Calculated properties

compound; symmetry; case; method; remark; ΔE_sub [eV]
1T-platinum(IV) sulfide; -; Sc atom occupying a Pt lattice site (ScPt), 1 in 9; r2SCAN+rVV10; -; -2.82
Nb3Ni; No. 223; Co atom occupying a Ni lattice site (CoNi), 1 in 8; r2SCAN-L; doubtful: it includes the strain energy of another functional's geometry; 0.11